{"compound": "Si3As4", "space_group": "P-43m, no. 215", "method": "r2SCAN, under hydrostatic pressure", "bulk modulus under hydrostatic pressure [GPa]": 65.9}
{"compound": "Ni2MnGa", "space_group": "I4/mmm, no. 139", "method": "r2SCAN, under hydrostatic pressure", "bulk modulus under hydrostatic pressure [GPa]": 165}
{"compound": "BWO", "space_group": "Aea2, no. 41", "method": "r2SCAN+U, under hydrostatic pressure", "bulk modulus under hydrostatic pressure [GPa]": 70.2}
{"compound": "yttrium monoaluminate perovskite", "method": "r2SCAN, under hydrostatic pressure", "bulk modulus under hydrostatic pressure [GPa]": 208.8}
{"compound": "Sr3AsN", "space_group": "Pm-3m, no. 221", "method": "r2SCAN, under hydrostatic pressure", "bulk modulus under hydrostatic pressure [GPa]": 52}
{"compound": "In5As3S3", "space_group": "Cm, no. 8", "method": "r2SCAN+rVV10, under hydrostatic pressure", "bulk modulus under hydrostatic pressure [GPa]": 39}
{"compound": "ilmenite-type ZnGeO3", "space_group": "R-3", "method": "r2SCAN, under hydrostatic pressure", "bulk modulus under hydrostatic pressure [GPa]": 191.1}
{"compound": "MnP-type iron(III) phosphide", "space_group": "Pnma, no. 62", "method": "r2SCAN, under hydrostatic pressure", "bulk modulus under hydrostatic pressure [GPa]": 166}
{"compound": "ZnBeSi2N4", "space_group": "Pc", "method": "r2SCAN, under hydrostatic pressure", "bulk modulus under hydrostatic pressure [GPa]": 221}
{"compound": "FeB-type manganese monoboride", "space_group": "Pnma, no. 62", "method": "r2SCAN, under hydrostatic pressure", "bulk modulus under hydrostatic pressure [GPa]": 268}
{"compound": "β-magnesium molybdate", "space_group": "C2/m, no. 12", "method": "r2SCAN, under hydrostatic pressure", "bulk modulus under hydrostatic pressure [GPa]": 91.8}